{"compound": "uncovered (100) face of copper", "system": "surface Cu atom (bonded to 8 Cu, and to Ru of the adsorbate; level with the adsorbate-free surface's top heavy atom; one of 3 alike) beside intact adsorbed Ru(EtCp)2, 0.99 nm⁻² coverage", "method": "PBEsol ΔSCF on r2SCAN+rVV10 geometries", "remark": "its lab check passed, but had no case like this; partly dissociated, with a bond stretched by over 18%", "Cu 2p3/2 core-level binding energy relative to E_F (calibrated against one experimental peak) [eV]": 932.49, "XPS chemical shift of Cu 2p3/2 from the substrate component [eV]": -0.32}